First-principles data

| Compound | Symmetry | Case | Functional | Result |
|---|---|---|---|---|
| ordered Ta0.5Nb0.5VO5 | Pm | -2.4% biaxial strain in the (100) plane | DFT-PBEsol | E_strain 16.36 meV/atom; ⟨σ∥⟩ (tension positive) -8.211 GPa |
| MnFeCo2 | Imm2 | -1.2% biaxial strain in the (001) plane | MEAM (force field) | E_strain 3.764 meV/atom; ⟨σ∥⟩ (tension positive) -4.499 GPa |
| HfZr2Ni3 | Amm2 | +1.2% uniaxial strain along [100] | PET-OMat-S (machine-learned potential) | E_strain 0.768 meV/atom; applied uniaxial stress (σ > 0 for tension) 1.250 GPa |
| PtSSe | - | freestanding sheet, -0.8% biaxial strain in its plane | GFN1-xTB (tight binding) | E_strain 1.108 meV/atom; mean normal membrane stress (tension positive) -0.581 N/m |
| palladium | - | +2% biaxial strain in the (001) plane, other dimensions held | PET-OMAD-S (machine-learned potential) | E_strain 13.75 meV/atom; ⟨σ∥⟩ (tension positive) 6.705 GPa |
| brookite titanium dioxide | - | -3% uniaxial strain along [001], other dimensions held | Buckingham (force field) | E_strain 10.42 meV/atom; applied uniaxial stress (σ > 0 for tension) -10.84 GPa |
| ordered Hf0.5Zr0.5O2 | P-4m2 | -3% biaxial strain in the (001) plane, other dimensions held | PET-OMat-S (machine-learned potential) | E_strain 39.21 meV/atom; ⟨σ∥⟩ (tension positive) -19.54 GPa |
| Ca2SnTeO6 | C2/m | +0.5% biaxial strain in the (001) plane | SevenNet-l3i5 (machine-learned potential) | E_strain 0.404 meV/atom; ⟨σ∥⟩ (tension positive) 0.940 GPa |
| zinc-blende AlAs | F-43m | +4.5% uniaxial strain along [001], other dimensions held | DFT-PBE | E_strain 14.97 meV/atom; applied uniaxial stress (σ > 0 for tension) 4.487 GPa |
| ordered Ga0.75Al0.25N | P3m1 | -1.2% biaxial strain in the (10-10) plane | GFN1-xTB (tight binding) | E_strain 2.318 meV/atom; ⟨σ∥⟩ (tension positive) -2.445 GPa |
| EuPbSeTe | R3m | +1.5% biaxial strain in the (0001) plane | SevenNet-0 (machine-learned potential) | E_strain 2.499 meV/atom; ⟨σ∥⟩ (tension positive) 0.822 GPa |
| ordered BaZr0.5Ti0.5O3 | Fm-3m | -1% uniaxial strain along [111] | rigid-ion Morse (force field) | E_strain 1.129 meV/atom; applied uniaxial stress (σ > 0 for tension) -2.644 GPa |
| willemite-II silicon nitride | - | +0.75% uniaxial strain along [111] | GFN1-xTB (tight binding) | E_strain 0.594 meV/atom; applied uniaxial stress (σ > 0 for tension) 2.439 GPa |
| Cd3S2Se | P3m1 | +2% uniaxial strain along [0001] | Stillinger-Weber (force field) | E_strain 3.342 meV/atom; applied uniaxial stress (σ > 0 for tension) 2.053 GPa |
| NbW3S8 | Pmm2 | -1% biaxial strain in the (010) plane | PBE+D3(BJ) | E_strain 3.348 meV/atom; ⟨σ∥⟩ (tension positive) -2.986 GPa |
| Fe2Co2PtNi | Amm2 | +1% biaxial strain in the (001) plane | MACE-MPA-0 (machine-learned potential) | E_strain 0.737 meV/atom; ⟨σ∥⟩ (tension positive) 0.997 GPa |
| titanium orthosilicate | I41md | +1.5% biaxial strain in the (100) plane, other dimensions held | MACE-MPA-0 (machine-learned potential) | E_strain 8.601 meV/atom; ⟨σ∥⟩ (tension positive) 9.497 GPa |
| ordered W0.5Mo0.5O3 | - | freestanding sheet, +0.75% biaxial strain in its plane | DFT (LDA) | E_strain 1.615 meV/atom; mean normal membrane stress (tension positive) 1.894 N/m |
| Hf2TiSiO8 | I-4m2 | +2.4% uniaxial strain along [110] | optB88-vdW | E_strain 2.993 meV/atom; applied uniaxial stress (σ > 0 for tension) 3.549 GPa |
| tungsten trioxide | Pm-3m | -1% biaxial strain in the (110) plane | DFT-PBE | E_strain 4.124 meV/atom; ⟨σ∥⟩ (tension positive) -4.480 GPa |
| CoMnO3 | R-3 | +3% uniaxial strain along [0001] | PET-OMat-S (machine-learned potential) | E_strain 5.425 meV/atom; applied uniaxial stress (σ > 0 for tension) 5.861 GPa |
| GdCo2Si2 | I4/mmm | +2.4% uniaxial strain along [001] | MACE-MPA-0 (machine-learned potential) | E_strain 3.548 meV/atom; applied uniaxial stress (σ > 0 for tension) 3.219 GPa |
| Ba6GeN2Te | P-6m2 | +0.5% biaxial strain in the (0001) plane | PET-MAD-S 1.6 (machine-learned potential) | E_strain 0.343 meV/atom; ⟨σ∥⟩ (tension positive) 0.336 GPa |
| K2PtC2 | P-3m1 | +2% biaxial strain in the (0001) plane | PET-OMat-S+D3(BJ) (machine-learned potential) | E_strain 3.654 meV/atom; ⟨σ∥⟩ (tension positive) 1.186 GPa |
| CdZn3S3Se | P3m1 | +4.5% biaxial strain in the (0001) plane | Stillinger-Weber (force field) | E_strain 38.62 meV/atom; ⟨σ∥⟩ (tension positive) 6.160 GPa |
| Ni2Cu5 | C2/m | -3% biaxial strain in the (001) plane, other dimensions held | PET-OMat-S (machine-learned potential) | E_strain 26.16 meV/atom; ⟨σ∥⟩ (tension positive) -13.39 GPa |
| lithium bismuthide | P63/mmc | +0.8% uniaxial strain along [11-20] | DFT (LDA) | E_strain 0.244 meV/atom; applied uniaxial stress (σ > 0 for tension) 0.558 GPa |
| W3MoO12 | Amm2 | +1.2% uniaxial strain along [010] | DFT-r2SCAN | E_strain 1.364 meV/atom; applied uniaxial stress (σ > 0 for tension) 2.731 GPa |
| TiTa2NbC4 | P2/m | +0.75% biaxial strain in the (001) plane | PET-MAD-S 1.6 (machine-learned potential) | E_strain 1.665 meV/atom; ⟨σ∥⟩ (tension positive) 3.256 GPa |
| ordered Mg0.5Zn0.5Ga2O4 | F-43m | +2.4% biaxial strain in the (110) plane | GFN1-xTB (tight binding) | E_strain 6.785 meV/atom; ⟨σ∥⟩ (tension positive) 3.888 GPa |
| In3AlGa2P6 | P31m | -2% biaxial strain in the (0001) plane | GFN1-xTB (tight binding) | E_strain 8.863 meV/atom; ⟨σ∥⟩ (tension positive) -3.027 GPa |
| HfZr2N3 | P-6m2 | -0.5% biaxial strain in the (0001) plane | PET-OMAD-S (machine-learned potential) | E_strain 0.948 meV/atom; ⟨σ∥⟩ (tension positive) -2.649 GPa |